Calculated properties

DFT-r2SCAN predicts that P substituting for Co at the coincidence interface of Si-terminated CoSi2(111) with β-Si3N4(0001) (most stable site, one solute atom per 0.49 nm², matched at 4:1 surface cells, rotated by 0°, Si3N4 strained by -1.2% and -1.2%) (remark: an idealized interface, with no sites tried inside the Si3N4) has a r$_{min}$(P–Si) measured from the solute of 2.42 Å, a r$_{min}$(P–N) measured from the solute of 3.28 Å, an atoms-in-molecules (AIM) charge of the P solute atom of -1.34 e and a Voronoi volume of the P solute of 15.0 Å^3.

DFT-r2SCAN predicts that P substituting for Co at the coincidence interface of Si-terminated CoSi2(111) with Ta-terminated WC-type TaN(0001) (lowest-energy site, one solute atom per 0.86 nm², 7:12 surface unit cell match, twist angle 10.9°, TaN strain -2.2% and -2.2%) (remark: an idealized interface, with no sites tried inside the TaN) has a r$_{min}$(P–Si) measured from the solute of 2.37 Å, a r$_{min}$(P–Ta) measured from the solute of 2.49 Å, an atoms-in-molecules (AIM) charge of the P solute atom of -1.19 e and a Voronoi volume of the P solute of 14.7 Å^3.